Simulation summary

bare Cu(111), ordered monolayer of the sulfonic acid C6H6O3S (R-SO3H → RSO3* + ½ H2, R = phenyl), 3.64 molecules per nm², 1 per cell | optB88-vdW on rev-vdW-DF2 geometries (remark: this kind of calculation missed its lab check; such changes were mostly too negative; noisy by about 0.05 eV) | ΔWF upon coating -0.62 eV
adsorbate-free anatase TiO$_2$(101), ordered monolayer of the alcohol C8H18O (R-OH → RO* + H*, R = octyl, H* on a surface anion), grafting density 3.45 molecules/nm², 2 per simulation cell | BEEF-vdW on rev-vdW-DF2 geometries (remark: this kind of calculation missed its lab check; such changes were mostly too negative; protons moved, so the layer isn't quite the equation's product) | Φ$_{coated}$ − Φ$_{uncoated}$ (step in E$_{vac}$ at zero band bending) -1.43 eV
SiO$_2$(101) (α-cristobalite, 4.9 single Si-OH/nm²), ordered monolayer of the silanetriol C6H8O3Si (O-H* + R-Si(OH)3 → O-Si(OH)2R* + H2O, R = phenyl), grafting density 4.9 molecules/nm², 2 per simulation cell | BEEF-vdW on rev-vdW-DF2 geometries (remark: this kind of calculation missed its lab check; such changes were mostly too negative; the silanes aren't cross-linked; includes a rearrangement of the surface) | Φ$_{coated}$ − Φ$_{uncoated}$ (step in E$_{vac}$ at zero band bending) -0.58 eV
bare monoclinic ZrO2(-111), ordered monolayer of the carboxylic acid C5H10O2 (R-COOH → RCOO* + H*, R = butyl, H* on a surface anion), 2.25 molecules per nm², 1 per cell | rev-vdW-DF2 (remark: this kind of calculation missed its lab check; such changes were mostly too negative) | Φ$_{coated}$ − Φ$_{uncoated}$ (step in E$_{vac}$ at zero band bending) -1.39 eV